First-principles data

formula; system; method; result
(2×1)-reconstructed Ge(100) with one H on every dimer atom after H→Cl exchange of 4.7 per nm²; surface unit cell of 1.28 nm²; r2SCAN+rVV10; "mean Bader charge (added Cl bonded to 1 Ge) -0.53 e; mean Cl-Ge bond length (added Cl bonded to 1 Ge) 2.160 Å"
hydroxylated monoclinic ZrO2(001) with a bridging OH coverage of 7.5 per nm², in which 5.6 OH per nm² have been replaced by F; surface unit cell of 1.07 nm²; r2SCAN+rVV10; "mean Bader charge (added F bonded to 2 Zr) -0.77 e; mean F-Zr bond length (added F bonded to 2 Zr) 2.140 Å"